[DFT-r2SCAN] amorphous InGaZnO4 of low density (5.24 g/cm³), O atom (bonded to 2 In, 1 Ga and 1 Zn; 3.42 Å from the defect) at interstitial H (charge -1; as a hydroxyl; nearest metals Zn at 2.4 Å, In at 2.6 Å, In at 3.0 Å, Ga at 3.2 Å and Ga at 3.2 Å) (remark: not checked against measurements; a learned potential made the glass; metals trap two of the electrons, and in HSE06 such forms are almost never as stable as charge +1; includes a lasting rearrangement of the glass; without the cell's charged background, about 0.2 eV higher per unit of positive charge; with the core hole its sign may differ): initial-state O 1s binding-energy shift (relative to its element's mean in the defect-free film) = 0.35 eV, initial-state O 1s binding-energy shift (relative to the same atom without the defect) = -0.17 eV